According to vdW-DF, As2Ca2Mn3O2 (#119) has an electronic DOS in a window of about ±0.2 eV centered on the Fermi energy of 0.479 states/eV per atom, a spin polarization around the Fermi energy of -32.71 % and a highest spin moment of any atom of 3.854 μ_B.
According to GGA-PBEsol, AlNb2V3 (#166) (+1.2% biaxial strain parallel to (11-20)) has an electronic DOS in a window of about ±0.2 eV centered on the Fermi energy of 1.014 states/eV per atom, a strain-induced change in total energy of 3.454 meV/atom and an average in-plane stress (tensile positive) of 3.003 GPa.
At the HSE level, NiPdSn2 (#123) shows an electronic DOS in a window of about ±0.2 eV centered on the Fermi energy of 0.387 states/eV per atom and a ⟨vF⟩ of 7.460 10⁵ m/s.
At the rev-vdW-DF2 level, Ag2GeLaSi (#107) (+2.4% biaxial strain parallel to (001)) shows an electronic DOS in a window of about ±0.2 eV centered on the Fermi energy of 0.284 states/eV per atom.
According to optB88-vdW, Hf2N4TaZr (#10) has an electronic DOS in a window of about ±0.2 eV centered on the Fermi energy of 0.355 states/eV per atom.
At the r²SCAN level, CY2 electride (under +1.5% shear between [11-20] and [1-100]) shows an electronic DOS in a window of about ±0.2 eV centered on the Fermi energy of 0.770 states/eV per atom, a ⟨vF⟩ of 2.299 10⁵ m/s, a strain-induced change in total energy of 0.837 meV/atom and a τ of 0.777 GPa.
At the GGA-PBEsol level, CGe6Sn (#156) (+2.25% uniaxial strain parallel to [0001]) shows an electronic DOS in a window of about ±0.2 eV centered on the Fermi energy of 0.279 states/eV per atom, a strain-induced change in total energy of 4.979 meV/atom and a σ_uniaxial (tensile > 0) of 3.170 GPa.
At the HISS level, MgY3C (Pm-3m) shows an electronic DOS in a window of about ±0.2 eV centered on the Fermi energy of 0.758 states/eV per atom.